orthorhombic Ca3Ga4O9 (calcium gallium oxide) [Cmm2]
functional: r2SCAN shifted to the HSE06 gap
threshold energy for direct absorption of 1 per micrometer: 4.62 eV
calculated absorption edge offset above Eg: 0.19 eV
threshold energy for direct absorption of 10 per micrometer: 5.61 eV
α_dir(589 nm): 0.00 per μm
ideal solar cell efficiency η (thickness L = 0.5 μm, direct absorption): 0.0 %

rhombohedral RbK2VBr6 (rubidium potassium vanadium bromide) [R3]
functional: r2SCAN+U+rVV10 shifted to the HSE06 gap
threshold energy for direct absorption of 1 per micrometer: 2.99 eV
calculated absorption edge offset above Eg: 0.08 eV
threshold energy for direct absorption of 10 per micrometer: 4.79 eV
α_dir(589 nm): 0.00 per μm
ideal solar cell efficiency η (thickness L = 0.5 μm, direct absorption): 3.1 %

RbKReF6 [P-31c]
functional: r2SCAN shifted to the HSE06 gap
threshold energy for direct absorption of 1 per micrometer: 5.95 eV
calculated absorption edge offset above Eg: 1.83 eV
threshold energy for direct absorption of 10 per micrometer: 7.73 eV
α_dir(589 nm): 0.00 per μm
ideal solar cell efficiency η (thickness L = 0.5 μm, direct absorption): 0.0 %

C6H6N9Na3O3 [P-62c]
functional: r2SCAN+rVV10 shifted to the HSE06 gap
threshold energy for direct absorption of 1 per micrometer: 5.10 eV
calculated absorption edge offset above Eg: 0.01 eV
threshold energy for direct absorption of 10 per micrometer: 5.10 eV
α_dir(589 nm): 0.00 per μm
ideal solar cell efficiency η (thickness L = 0.5 μm, direct absorption): 0.0 %

monoclinic Mg3FeCl8 (magnesium iron chloride) [C2/m]
functional: r2SCAN+U+rVV10 shifted to the HSE06 gap
threshold energy for direct absorption of 1 per micrometer: 5.27 eV
calculated absorption edge offset above Eg: 1.36 eV
threshold energy for direct absorption of 10 per micrometer: 6.32 eV
α_dir(589 nm): 0.00 per μm
ideal solar cell efficiency η (thickness L = 0.5 μm, direct absorption): 0.0 %

triclinic C12H9Cl2N3O4 [P-1]
functional: r2SCAN+rVV10 shifted to the HSE06 gap
threshold energy for direct absorption of 1 per micrometer: 4.00 eV
calculated absorption edge offset above Eg: 0.00 eV
threshold energy for direct absorption of 10 per micrometer: 4.34 eV
α_dir(589 nm): 0.00 per μm
ideal solar cell efficiency η (thickness L = 0.5 μm, direct absorption): 0.0 %

C8H10BrNO [P-1]
functional: r2SCAN+rVV10 shifted to the HSE06 gap
threshold energy for direct absorption of 1 per micrometer: 3.71 eV
calculated absorption edge offset above Eg: 0.04 eV
threshold energy for direct absorption of 10 per micrometer: 4.09 eV
α_dir(589 nm): 0.00 per μm
ideal solar cell efficiency η (thickness L = 0.5 μm, direct absorption): 0.5 %

tetragonal RbKSrH4 (rubidium potassium strontium hydride) [I4mm]
functional: r2SCAN+rVV10 shifted to the HSE06 gap
threshold energy for direct absorption of 1 per micrometer: 4.15 eV
calculated absorption edge offset above Eg: 0.09 eV
threshold energy for direct absorption of 10 per micrometer: 4.17 eV
α_dir(589 nm): 0.00 per μm
ideal solar cell efficiency η (thickness L = 0.5 μm, direct absorption): 0.0 %

rhombohedral RaMnF6 (radium manganese fluoride) [R-3m]
functional: r2SCAN+U shifted to the HSE06 gap
threshold energy for direct absorption of 1 per micrometer: 5.65 eV
calculated absorption edge offset above Eg: 0.29 eV
threshold energy for direct absorption of 10 per micrometer: 6.29 eV
α_dir(589 nm): 0.00 per μm
ideal solar cell efficiency η (thickness L = 0.5 μm, direct absorption): 0.0 %

Cs3InSe3 [C2/m]
functional: r2SCAN+rVV10 shifted to the HSE06 gap
threshold energy for direct absorption of 1 per micrometer: 3.17 eV
calculated absorption edge offset above Eg: 0.17 eV
threshold energy for direct absorption of 10 per micrometer: 3.70 eV
α_dir(589 nm): 0.00 per μm
ideal solar cell efficiency η (thickness L = 0.5 μm, direct absorption): 2.9 %

Al2VS4 [C2/m]
functional: r2SCAN shifted to the HSE06 gap
threshold energy for direct absorption of 1 per micrometer: 3.21 eV
calculated absorption edge offset above Eg: 0.52 eV
threshold energy for direct absorption of 10 per micrometer: 3.59 eV
α_dir(589 nm): 0.00 per μm
ideal solar cell efficiency η (thickness L = 0.5 μm, direct absorption): 2.5 %

LuRhO3 [Pnma]
functional: r2SCAN shifted to the HSE06 gap
threshold energy for direct absorption of 1 per micrometer: 2.95 eV
calculated absorption edge offset above Eg: 0.17 eV
threshold energy for direct absorption of 10 per micrometer: 3.22 eV
α_dir(589 nm): 0.00 per μm
ideal solar cell efficiency η (thickness L = 0.5 μm, direct absorption): 5.0 %